O_N near the Si₃N₄/Al₀.₂₅Ga₀.₇₅N polar-face interfaces, 4.1 Å into the Al0.25Ga0.75N from interface 1, the metal face, (0001), of Al0.25Ga0.75N against Si3N4; TASK (remark: one site in one model; shallow levels aren't counted); charge state with minimum formation energy at the Al₀.₂₅Ga₀.₇₅N VBM 1 e; thermodynamically stable charge state at E_F = E_CBM in Al₀.₂₅Ga₀.₇₅N -1 e